Calculated properties

C11b Cr2Al (space group I4/mmm), Au substituting for Cr, 1 in 18 by GGA-PBEsol -> density of states within about 0.4 eV of the Fermi energy 0.723 states/eV per atom
VPdNi<sub>4</sub> (space group F-43m), Co replacing Pd, 1 in 4 by GGA-PBEsol -> density of states within about 0.4 eV of the Fermi energy 1.081 states/eV per atom, spin polarisation near the Fermi level -13.85 %, net spin magnetic moment per cell 1.68 μB, maximum local spin moment 1.469 μB
TiNbGaAl (space group Pmmm), Sn replacing Al, 1 in 8 by MS-B86bl -> density of states within about 0.4 eV of the Fermi energy 0.536 states/eV per atom
ZrInSb<sub>2</sub> (space group Amm2), Y replacing Zr, 1 in 6 by MS-PBEl -> density of states within about 0.4 eV of the Fermi energy 0.388 states/eV per atom
GaAlNAs (space group Cm), neutral vacant Al site (next to 3 N), 36-atom cell by GGA-PBEsol -> density of states within about 0.4 eV of the Fermi energy 0.190 states/eV per atom
Pd6Pt2Zn3Cd (space group I4mm) by HSEsol -> density of states within about 0.4 eV of the Fermi energy 0.374 states/eV per atom
Ta2NbW5 (space group Pmm2), neutral W-on-Nb antisite, 32-atom cell by GGA-PBEsol -> density of states within about 0.4 eV of the Fermi energy 0.758 states/eV per atom
Ba<sub>3</sub>CaMg (space group Cmcm), neutral Ba antisite on the Ca site, 30-atom cell by HSE06 hybrid DFT -> density of states within about 0.4 eV of the Fermi energy 1.172 states/eV per atom
La2AuGa7 (space group P-4m2) by TASK -> density of states within about 0.4 eV of the Fermi energy 0.230 states/eV per atom
Ba<sub>2</sub>CaMg<sub>3</sub> (space group P4/mmm), Hf replacing Ca, 1 in 4 by rMS-RPBEl -> density of states within about 0.4 eV of the Fermi energy 0.960 states/eV per atom
Ti<sub>4</sub>InBiN<sub>2</sub> (space group P-6m2) by mBEEF -> density of states within about 0.4 eV of the Fermi energy 0.615 states/eV per atom
Ru<sub>3</sub>Rh (space group P-6m2) by HISS -> density of states within about 0.4 eV of the Fermi energy 0.646 states/eV per atom
Rb<sub>3</sub>PtO<sub>4</sub> (space group I4/mmm) by EV93 -> density of states within about 0.4 eV of the Fermi energy 0.967 states/eV per atom
NbMo5Pt2 (space group P-4m2), neutral Nb vacancy, 32-atom cell by r2SCAN meta-GGA -> density of states within about 0.4 eV of the Fermi energy 0.961 states/eV per atom
Ti4Si2CN (space group P-3m1), neutral Ti vacancy (next to 3 N), 32-atom cell by MVS -> density of states within about 0.4 eV of the Fermi energy 0.377 states/eV per atom
CaAu<sub>7</sub> (space group Fm-3m), neutral vacant Au site (next to 12 Au), 32-atom cell by r2SCAN meta-GGA -> density of states within about 0.4 eV of the Fermi energy 0.332 states/eV per atom
V<sub>6</sub>RuCo (space group Pm-3), Ni replacing Co, 1 in 4 by HSE06 hybrid DFT -> density of states within about 0.4 eV of the Fermi energy 0.523 states/eV per atom
BaGaGe (space group P-6m2) by OFR2 -> density of states within about 0.4 eV of the Fermi energy 0.475 states/eV per atom
Zn2SeO3 (space group Pn-3m) by mBEEF -> density of states within about 0.4 eV of the Fermi energy 0.810 states/eV per atom
Sr2AuGe3 (space group Fmmm), Ga substituting for Ge (site 2 of 2), 1 in 12 by r2SCAN meta-GGA -> density of states within about 0.4 eV of the Fermi energy 0.264 states/eV per atom
MgMnSi (space group P4/nmm), neutral Si vacancy, 24-atom cell by DFT-LDA -> density of states within about 0.4 eV of the Fermi energy 0.557 states/eV per atom, spin polarisation near the Fermi level -21.19 %, net spin magnetic moment per cell 16.82 μB, maximum local spin moment 2.665 μB
Ti<sub>5</sub>Co<sub>6</sub>Cu (space group C2/m), neutral vacant Co site (14-fold site), 24-atom cell by HSE06 hybrid DFT -> density of states within about 0.4 eV of the Fermi energy 0.373 states/eV per atom
Nb<sub>4</sub>NiAs (space group P4/mcc) by rMS-RPBEl -> density of states within about 0.4 eV of the Fermi energy 0.844 states/eV per atom
cubic Laves phase LaFe<sub>2</sub>, neutral La antisite on the Fe site, 24-atom cell by optPBE-vdW -> density of states within about 0.4 eV of the Fermi energy 1.188 states/eV per atom, spin polarisation near the Fermi level -38.93 %, net spin magnetic moment per cell 25.31 μB, maximum local spin moment 2.079 μB
ZrCrNi4 (space group F-43m), neutral Ni-on-Zr antisite, 24-atom cell by rev-vdW-DF2 (remark: not the ground state) -> density of states within about 0.4 eV of the Fermi energy 1.249 states/eV per atom, spin polarisation near the Fermi level 11.41 %, net spin magnetic moment per cell 18.77 μB, maximum local spin moment 3.095 μB
InAl<sub>3</sub>B<sub>4</sub>As<sub>8</sub> (space group Cm), Sb replacing As (site 6 of 8), 1 in 24 by r2SCAN+SOC -> density of states within about 0.4 eV of the Fermi energy 0.050 states/eV per atom
Ti<sub>4</sub>N<sub>2</sub>AsSb (space group P-6m2), Ge replacing As, 1 in 4 by r2SCAN meta-GGA -> density of states within about 0.4 eV of the Fermi energy 0.517 states/eV per atom
Ca<sub>2</sub>CuO<sub>3</sub> (space group Immm), Zr replacing Cu, 11.1% Zr by DFT-LDA -> density of states within about 0.4 eV of the Fermi energy 0.201 states/eV per atom
Ba<sub>2</sub>TiRuO<sub>6</sub> (space group Cmmm), K replacing Ba, 1 in 6 by GGA-PBEsol (remark: doubtful) -> density of states within about 0.4 eV of the Fermi energy 0.335 states/eV per atom, spin polarisation near the Fermi level -3.42 %, net spin magnetic moment per cell 0.990 μB, maximum local spin moment 0.805 μB
TiCu<sub>4</sub> (space group Pnma), (100)-oriented surface, 8.9 Å film by HISS -> density of states within about 0.4 eV of the Fermi energy 0.352 states/eV per atom
MoPd<sub>2</sub>Ge<sub>3</sub> (space group Pmc2<sub>1</sub>) by MS0 -> density of states within about 0.4 eV of the Fermi energy 0.289 states/eV per atom
Ti<sub>2</sub>Au<sub>2</sub>Al<sub>3</sub>Ga (space group Fmmm) by GGA-PBEsol -> density of states within about 0.4 eV of the Fermi energy 0.483 states/eV per atom, alloy formation enthalpy from the P4/mmm parent compounds TiAuAl<sub>2</sub> and TiAuGa<sub>2</sub> 0.829 meV/atom